Computed values

GeSbSe2Y4 [P2/m] by r2SCAN+rVV10 → occupied Sb 5s band center relative to the Fermi level -9.89 eV, Sb 5p orbital occupancy per atom 3.9, occupied Sb 5p band center relative to the Fermi level -2.87 eV, Se 4p orbital occupancy per atom 4.7, occupied Se 4p band center relative to the Fermi level -4.71 eV
AuOTi3 [Pm-3m] by r2SCAN → zz component of the Ti electric-field-gradient tensor in its principal axis system -1.05 ×10²¹ V/m², EFG asymmetry (Ti) 0.00, Ti quadrupolar coupling constant CQ (absolute value) 6.24 MHz, max. NQR freq. (Ti) 1.34 MHz, zz component of the Au electric-field-gradient tensor in its principal axis system 0.00 ×10²¹ V/m², zz component of the O electric-field-gradient tensor in its principal axis system 0.00 ×10²¹ V/m²
ordered BaIn0.25Ga0.75 [Pmm2] by r2SCAN → mean Bader charge on barium atoms 1.10 e, mean Bader charge on indium atoms -1.09 e, mean Bader charge on gallium atoms -1.10 e
C20H30N2O6P2 [P-1] by r2SCAN+rVV10 → dNN(C–H) 1.08 Å, dNN(C–N) 1.33 Å, C–C nearest-neighbor distance 1.39 Å, dNN(C–O) 1.46 Å, dNN(P–O) 1.48 Å
BaCuPt2Zn4 [R-3m] by r2SCAN → D(EF) with spin-orbit interaction 0.54 per eV per atom
CsK2Np3S8 [Pc] by r2SCAN+rVV10 → total spin magnetic moment with spin-orbit coupling 7.64 μB per formula unit
CaGaIn5 [P4/mmm] by r2SCAN (remark: metallic, and in good metals electrons carry most of the heat) → bulk-to-shear modulus ratio 3.68, longitudinal sound velocity vL 3.06 km s⁻¹, transverse elastic wave velocity vt 1.37 km s⁻¹, mean sound velocity vm 1.54 km s⁻¹, Debye temperature (ΘD) 155 K, minimum lattice thermal conductivity 0.37 W/(m K)
Fe3ScTa2 [P4/mmm] by r2SCAN (remark: metallic, and in good metals electrons carry most of the heat) → bulk-to-shear modulus ratio 2.00, longitudinal sound velocity vL 4.96 km s⁻¹, transverse elastic wave velocity vt 2.71 km s⁻¹, mean sound velocity vm 3.03 km s⁻¹, Debye temperature (ΘD) 368 K, minimum lattice thermal conductivity 0.96 W/(m K)